First-principles data

WMo$_{2}$Se$_{2}$Te$_{4}$ [P3m1, #156] by HISS → calculated max. energy gap near E$_{F}$ 0.844 eV, calculated occupied-unoccupied gap 0.844 eV
Cd5SSe4 [Cm] by WC → calculated max. energy gap near E$_{F}$ 0.461 eV, calculated occupied-unoccupied gap 0.461 eV
In5AlP5As [Pm] by HSE06 → calculated max. energy gap near E$_{F}$ 1.468 eV, calculated occupied-unoccupied gap 1.468 eV
Bi$_{5}$SbTe$_{9}$ [P3m1, #156], Sn-on-Bi substitution ($\mathrm{Sn_{Bi}}$) (site 4 of 5), 1 in 15 by r2SCAN+D3(BJ)-ATM → calculated max. energy gap near E$_{F}$ 0.438 eV, calculated occupied-unoccupied gap 0.000 eV
Zn$_{3}$S$_{2}$Te [R3m, #160] by HSE06 → calculated max. energy gap near E$_{F}$ 1.324 eV, calculated occupied-unoccupied gap 1.324 eV
MgHgSe$_{2}$ [I-42d, #122], neutral antisite Hg on the Mg sublattice ($\mathrm{Hg_{Mg}}$), 32-atom cell by r²SCAN → calculated max. energy gap near E$_{F}$ 0.956 eV, calculated occupied-unoccupied gap 0.956 eV
TaMoSe3Te, Cr substituting for Mo (next to 3 Se and 3 Te) in a sheet, 1 in 6 by HISS → calculated max. energy gap near E$_{F}$ 0.536 eV, calculated occupied-unoccupied gap 0.536 eV, net spin magnetisation per cell 0.000 μ_B, largest atomic spin magnetic moment 3.145 μ_B
Al3B5N5P3 [P1], neutral P-on-Al antisite (site 3 of 3), 32-atom cell by HSE06+D3 → calculated max. energy gap near E$_{F}$ 1.756 eV, calculated occupied-unoccupied gap 1.756 eV
NaCuZr$_{2}$F$_{11}$ [P-1, #2], neutral Zr self-interstitial ($\mathrm{Zr_{i}}$), 30-atom cell by HSE06 → calculated max. energy gap near E$_{F}$ 2.834 eV, calculated occupied-unoccupied gap 2.834 eV, net spin magnetisation per cell 0.000 μ_B, largest atomic spin magnetic moment 0.000 μ_B
scheelite-type LuVO$_{4}$, Ti-on-vanadium substitution ($\mathrm{Ti_{V}}$), 1 in 4 by r2SCAN+D3(BJ)-ATM → calculated max. energy gap near E$_{F}$ 2.723 eV, calculated occupied-unoccupied gap 0.000 eV; vs observed: undoped LuVO4 (I41/amd): band gap 3.8 eV (single crystal)
MgHg2Zn2Te5 [Cm] by HSE06 → calculated max. energy gap near E$_{F}$ 1.062 eV, calculated occupied-unoccupied gap 1.062 eV
Sn$_{3}$Ge$_{3}$Se$_{2}$Te$_{4}$ [P1, #1], Sb-on-Ge substitution ($\mathrm{Sb_{Ge}}$) (site 3 of 3), 1 in 6 by HSE06 → calculated max. energy gap near E$_{F}$ 0.535 eV, calculated occupied-unoccupied gap 0.000 eV
SbSeCl [P2$_{1}$/m, #11], neutral antisite Se on the Sb sublattice ($\mathrm{Se_{Sb}}$), 24-atom cell by HSE06+D3(BJ) (remark: doubtful) → calculated max. energy gap near E$_{F}$ 0.510 eV
GeClBr [Pmn21], Au substituting for Ge, 1 in 8 by HSE06 → calculated max. energy gap near E$_{F}$ 2.507 eV, calculated occupied-unoccupied gap 0.000 eV
In$_{2}$GaP$_{3}$ [P2$_{1}$, #4], Zn-on-Ga substitution ($\mathrm{Zn_{Ga}}$), 1 in 4 by PBEsol → calculated max. energy gap near E$_{F}$ 0.827 eV, calculated occupied-unoccupied gap 0.000 eV
LiVN$_{2}$ [I-42d, #122] by HSE06 → calculated max. energy gap near E$_{F}$ 2.319 eV, calculated occupied-unoccupied gap 2.319 eV